Calculated properties

formula & symmetry & system & method & remark & result \\
\hline
elementary step CH$_{3}$N(CH)CH$_{2}$* → CH$_{3}$N(CH)CH* + H* at the Al/Rh-terminated (110) surface of RhAl & - & - & rev-vdW-DF2 & not checked against measurements & ΔE$_{rxn}$ (species adsorbed separately) 0.26 eV \\
pristine Rh(111) surface & - & reaction N2H4 → NH2* + NH2* (dissociative adsorption), 0.99 nm² cell & rev-vdW-DF2//r2SCAN+rVV10 & not checked against measurements; its electronic state is in doubt; r2SCAN+rVV10's magnetism here may be an artefact & adsorption energy before reaction (negative if bound) -1.55 eV; reaction energy relative to the separated reactants -2.81 eV \\
clean CoSi$_{2}$(111) surface with Si–Co–Si trilayer termination & - & N atom (bonded to 2 C and Zr, and to Si of the surface; one of 3 alike) of intact adsorbed Zr(NEtMe)4, coverage 0.91 per nm² & r2SCAN ΔSCF on r2SCAN+rVV10 geometries & its lab check passed, but had no case like this & binding energy of the N 1s photoemission line (zero at the Fermi level, calibrated using one measured line) 398.78 eV \\
freestanding HfO$_{2}$ membrane with ($\bar{1}$11) faces and 6 cation layers, derived from the monoclinic P21/c polymorph & - & bare, doped with 1 Mg for Hf and 1 O vacancy per 44 Å² cell, dopants in the outermost cation layer & r2SCAN on r2SCAN+rVV10 geometries & not checked against measurements & solution energy (taking up rock-salt MgO and giving off monoclinic HfO2) 0.277 eV per Mg; vacuum-level step change ΔΔE_vac (doped minus undoped, dopant side minus opposite side) -0.30 eV \\
native-oxide model for ruthenium consisting of a disordered RuO$_{2}$ layer on Ru(0001) with 3.8 OH per square nanometre & - & HfCl4 adsorbed on a full inhibitor layer of (dimethylamino)trimethylsilane (bound by SiMe3(NMe2) + H* → SiC3H9* + C2H7N; 2.5 per nm²), 1.57 nm² cell & transition-state theory on r2SCAN+rVV10 & not checked against measurements; one patch of a glass that a learned potential made; with estimated vibrations & log10 of the rate coefficient for molecular desorption in s⁻¹ at 150 °C 12.5 \\
aqueous conversion of [Cu(C2H7O7P2)(H2O)4]⁺ (octahedral, doublet, ligand bound by 1 alcohol OH and 1 phosphoryl O, protonated at coordinated alcohol O and phosphoryl O ×3) to [Cu(C2H7O7P2)(H2O)4]⁺ (square pyramidal, doublet, ligand bound by 1 phosphoryl O, protonated at alcohol O and phosphoryl O ×3) & - & ligand, in any protonation state: 1-hydroxyethane-1,1-diphosphonate & ωB97M-V/SMD//B3LYP-D4 with 12 explicit outer waters and a learned potential's vibrations & not checked against measurements; unsure by about 10 kJ/mol; a structure keeps a stray imaginary mode & Gibbs energy change under standard-state conditions at 25 °C 13.0 kJ/mol \\
C & Fd-3m & O on C's site, charge +1, 1 unpaired electron, no free-carrier scattering, 1e20 defects/cm³ & HSE06 (partly with r2SCAN force constants) + T-matrix and Boltzmann transport & the same calculation in r2SCAN missed its lab check on dopants that give free carriers; leaves out scattering by the defect's spin or reorientation; from a small supercell, whose images affect the defect strongly & κ$_{L}$ (300 K, defect mass perturbation only) 2240 W m-1 K-1; κ$_{L}$ (300 K, defect IFC perturbation only) 1070 W m-1 K-1 \\
BF_ads → B_ads + F_ads on the (110) surface of molybdenum & - & - & optB88-vdW//rev-vdW-DF2 & not checked against measurements & ΔE$_{rxn}$ (species adsorbed separately) 0.35 eV \\
formation of the SbH$_{2}$⁺/Cl⁻ ion pair in electron collisions with free SbH$_{2}$Cl molecules & - & - & B2GP-PLYP-D3(BJ)//ωB97X-D3(BJ) & not checked against measurements & reaction threshold energy from thermochemistry at 0 K 8.27 eV \\
La-substituted polar orthorhombic ZrO$_{2}$ with La on 6.25% of cation sites and 1.56% of the O sites vacant to compensate it & - & (111) film at +1% biaxial strain, one quasi-random Zr30La2O63 cell & r2SCAN+rVV10 & - & mass density 5.972 g/cm³; effective frequency of the polar phonons 280 cm-1 \\
rhombohedral aluminium trifluoride & - & $\mathrm{Cr_{i}}$, with the pure elements as reservoirs & rev-vdW-DF2 with HSE06 band edges & a lower state may be missing; an unsure finite-size correction; not checked against measurements & formation energy for E$_{F}$ in the middle of the band gap 2.90 eV; lowest-formation-energy charge state at midgap 2 e \\
neutral Y atom interacting with a neutral Pb atom in vacuum & - & lowest electronic state found, classical scattering by the repulsive part of the potential, by centre-of-mass energy & scalar-relativistic ωB97M-V & not checked against measurements & diffusion cross section at 100 eV 5.80 Å²; diffusion cross section at 300 eV 3.64 Å²; diffusion cross section at 1000 eV 2.06 Å²; diffusion cross section at 3000 eV 1.13 Å² \\